First-principles data

formula & system & method & remark & E$_{TS}$ − E(DB⁰) − E(NH$_{3}$, gas) [eV] \\
\hline
Si_2O≡Si dangling bond near the Si(001)/HfO$_{2}$ interface & 0.4 Å into the Si from interface 1, the upper (001) face of Si against HfO2, total charge 0, reaction: Si• + NH3 → Si-NH2 + H & DFT (r2SCAN) & one path at one site in one model; the bonds that change differ from those named; the released atom ends up bonded, not free; not checked against measurements & 0.60 \\